Simulation summary

With PET-OMat-S (machine-learned potential), we obtain for Ba2LuScAu2Te6 [C2/m] a ΔEf of -1.16 eV/atom.
With HSE06, we obtain for MnRu5Sn6 [C2/m] a ΔEf of -0.19 eV/atom.
Calculations on Mo2RuTe4 [P-1] with BEEF-vdW (remark: doubtful: it includes the strain energy of another functional's geometry) yield a ΔEf of -0.27 eV/atom.
With PBEsol, we obtain for RbNa2TcO4 [I-4] (remark: doubtful: two programs disagree under PBEsol) a ΔEf of -1.57 eV/atom.
With HSE06+D3(BJ), we obtain for V2SSe3 [Pmm2] (remark: doubtful: it includes the strain energy of another functional's geometry) a ΔEf of -0.87 eV/atom.
Calculations on Al6Sb5As [Cm] with SCAN (remark: doubtful: it includes the strain energy of another functional's geometry) yield a ΔEf of -0.26 eV/atom.
With HSE06, we obtain for Zr7AlN2 [Fm-3m] a ΔEf of -0.85 eV/atom.
Calculations on Ti3Se4Te2 [C2/m] with LDA (remark: doubtful: it includes the strain energy of another functional's geometry) yield a ΔEf of -1.03 eV/atom.
Calculations on Ag8In [I4/mmm] with AM05 (remark: doubtful: it includes the strain energy of another functional's geometry) yield a ΔEf of -0.03 eV/atom.
Calculations on Ti6NiAs2 [P-62m] with SevenNet-l3i5 (machine-learned potential) yield a ΔEf of -0.66 eV/atom.
With MACE-MPA-0 (machine-learned potential), we obtain for Ti2Co4GeAl [P4/mmm] a ΔEf of -0.46 eV/atom.
With SevenNet-0 (machine-learned potential), we obtain for CrGa [Fd-3m] a ΔEf of 0.11 eV/atom.
With r2SCAN, we obtain for TiTaRu2Si4 [P4mm] a ΔEf of -0.39 eV/atom.
Calculations on VRuCoGa [F-43m] with r2SCAN yield a ΔEf of -0.39 eV/atom.
With PET-OMat-S (machine-learned potential), we obtain for ScTiCoIn [P4mm] a ΔEf of -0.33 eV/atom.
Calculations on Mg3N2 [P-3m1] with PBEsol yield a ΔEf of -0.69 eV/atom. In the lab, Mg3N2 (Ia-3) shows a formation enthalpy of -460.66 kJ/mol, or -0.95488 eV/atom (298 K).